Task: estimate the B3LYP-D4/C-PCM with 12 explicit outer waters result for aqueous [Cu(OH)(H2O)] (linear, singlet).
Answer: mean Cu–O(hydroxido) bond length 1.857 Å, mean copper–oxygen distance for inner-sphere water ligands 1.907 Å, average number of H-bonds donated to outer-shell waters 2.5 and average number of solute–outer water hydrogen bonds with the solute as acceptor 2